DFT results

1. B3 AlP(110) slab, 9.7 Å film: DFT (PBE) (remark: doubtful: it includes the strain energy of another functional's geometry) surface energy γ 0.91 J m⁻²
2. Sn3SiGe2C2 (P3m1): DFT (PBEsol) (remark: doubtful: the cell and its end members may not have kept one structure) ΔH$_{mix}$ relative to Sn$_{3}$SiGe$_{4}$ (P3m1) and Sn$_{3}$SiC$_{4}$ (P3m1) 52.71 meV/atom
3. cubic Hf$_{4}$CN$_{3}$ (Pm$\bar{3}$m): DFT (r2SCAN) density of states N(E) averaged over approximately E$_{F}$ ± 0.4 eV 0.246 states/eV per atom, frequency of the highest optical mode at Γ in the computed cell 582.9 cm-1, ΔH$_{mix}$ relative to HfC (Fm$\bar{3}$m) and HfN (Fm$\bar{3}$m) -52.18 meV/atom
4. MgZnSi2As4 (I-4): DFT (PBEsol) (remark: doubtful) average high-frequency dielectric constant 11.80, polarization-averaged long-wavelength refractive index 3.436